rhombohedral Co3Ru4 (R-3m)
functional: DFT (r2SCAN)
shear modulus: 78 GPa
Young's modulus: 210 GPa

monoclinic Y5SnTe5 (C2/m)
functional: r2SCAN+rVV10
shear modulus: 33 GPa
Young's modulus: 82 GPa

orthorhombic Co2Si (Amm2)
functional: DFT (r2SCAN)
shear modulus: 99 GPa
Young's modulus: 258 GPa
experimental value: Co2Si (Pnma): Young's modulus = 150 GPa

orthorhombic MnCoP (Pnma)
functional: DFT (r2SCAN)
shear modulus: 114 GPa
Young's modulus: 281 GPa

triclinic LiPb2NiO6 (P1)
functional: DFT (r2SCAN)
shear modulus: 58 GPa
Young's modulus: 146 GPa

Mg2Pd21P6 (Fm-3m)
functional: DFT (r2SCAN)
shear modulus: 44 GPa
Young's modulus: 121 GPa

Ti5Nb5Ge6 (Amm2)
functional: DFT (r2SCAN)
shear modulus: 61 GPa
Young's modulus: 162 GPa

hexagonal Nb4InC3 (P6_3/mmc)
functional: DFT (r2SCAN)
shear modulus: 142 GPa
Young's modulus: 350 GPa

orthorhombic perovskite NdScO3
functional: r2SCAN+rVV10
shear modulus: 90 GPa
Young's modulus: 231 GPa

orthorhombic Ba2CdSe3 (Pnma)
functional: r2SCAN+rVV10
shear modulus: 22 GPa
Young's modulus: 57 GPa

orthorhombic W15CoRu48 (Fmm2)
functional: DFT (r2SCAN)
shear modulus: 171 GPa
Young's modulus: 438 GPa

orthorhombic Zr2TiO6 (Pbcn)
functional: r2SCAN+rVV10
shear modulus: 85 GPa
Young's modulus: 222 GPa

monoclinic Sc2WC2 (C2/c)
functional: DFT (r2SCAN)
shear modulus: 113 GPa
Young's modulus: 275 GPa

rhombohedral SrY2O (R-3m)
functional: DFT (r2SCAN)
shear modulus: 24 GPa
Young's modulus: 61 GPa

cubic Y4Pt3 (I-43d)
functional: DFT (PBEsol)
shear modulus: 15 GPa
Young's modulus: 42 GPa

Ti3ZnN (Cmcm)
functional: DFT (r2SCAN)
shear modulus: 107 GPa
Young's modulus: 262 GPa

rhombohedral Tl2Zn3F8 (R-3m)
functional: r2SCAN+rVV10
shear modulus: 14 GPa
Young's modulus: 37 GPa

monoclinic HfTi2O6 (C2/m)
functional: r2SCAN+U
shear modulus: 78 GPa
Young's modulus: 203 GPa

ScAsS (Pnma)
functional: r2SCAN+rVV10
shear modulus: 64 GPa
Young's modulus: 158 GPa

CdGaSbSe (R3m)
functional: r2SCAN+rVV10
shear modulus: 24 GPa
Young's modulus: 64 GPa

KFeMo2O8 (P-3m1)
functional: r2SCAN+U
shear modulus: 24 GPa
Young's modulus: 60 GPa

tetragonal Hf3Pd5 (P4/mmm)
functional: DFT (r2SCAN)
shear modulus: 56 GPa
Young's modulus: 152 GPa

RbIn3S5 (P2/m)
functional: r2SCAN+rVV10
shear modulus: 20 GPa
Young's modulus: 52 GPa

orthorhombic KGeON (Pca2_1)
functional: DFT (r2SCAN)
shear modulus: 38 GPa
Young's modulus: 100 GPa